{"formula": "eta2-AlCu", "xc": "DFT (LDA)", "density of states within about 0.4 eV of the Fermi level [states/eV per atom]": 0.207}
{"formula": "SnPb5S4Se2", "sg": "P2/m", "xc": "DFT-HSE06", "calculated widest gap near the Fermi level [eV]": 0.261, "calculated gap between filled and empty levels [eV]": 0.261}
{"formula": "tetragonal Sr2SnTiO6", "sg": "P4/mmm, #123", "xc": "DFT-PBE", "calculated band gap [eV]": 2.97}
{"formula": "ordered W0.5Mo0.5Se2", "case": "nanosheet", "xc": "PET-OMat-S (machine-learned potential)", "mean in-plane Young's modulus of the sheet [N/m]": 96.98}
{"formula": "EuGe2-type BaSi2", "case": "potassium replacing barium (K_Ba), 1 of 9 replaced", "xc": "DFT (LDA)", "density of states within about 0.4 eV of the Fermi level [states/eV per atom]": 0.339}
{"formula": "CdMgBr2I2", "sg": "Pmm2", "case": "S substituting for I (next to 2 Cd), 1 in 8", "xc": "DFT-PBE", "remark": "doubtful: the moment doesn't fit the electron count, so bands are partly filled on this k-mesh", "net spin moment of the cell [μB]": 0.870, "largest spin moment on one atom [μB]": 0.376}
{"formula": "(10-10) trigonal TaMoN2 surface", "sg": "P-3m1, #164", "case": "film 5.0 angstroms in thickness", "xc": "DFT-r2SCAN", "work function [eV]": 4.58}
{"formula": "orthorhombic Pb2OFCl", "sg": "Cmme, #67", "xc": "DFT-HSE06", "calculated smallest direct gap [eV]": 3.716}
{"formula": "monoclinic SnGeSb4Te8", "sg": "Cm, #8", "case": "nanosheet, layer count 1", "xc": "rVV10", "energy of formation [eV/atom]": -0.07}
{"formula": "(010) monoclinic SnMgO2 surface", "sg": "P21/m, #11", "case": "film 5.3 angstroms in thickness", "xc": "MACE-MPA-0 (machine-learned potential)", "surface energy [J/m2]": 0.74}
{"formula": "orthorhombic Ga", "sg": "Cmce, #64", "xc": "DFT-PBE", "density of states within about 0.4 eV of the Fermi level [states/eV per atom]": 0.251}
{"formula": "tetragonal ordered Sn0.125Ge0.875", "sg": "I-42m, #121", "xc": "HSEsol", "calculated gap between filled and empty levels [eV]": 0.067}